Calculated properties

compound	space group	theory	remark	formation enthalpy [eV per atom]
WGeSi₂O₈	Pmmm	PBE	doubtful: it includes the strain energy of another functional's geometry	-1.95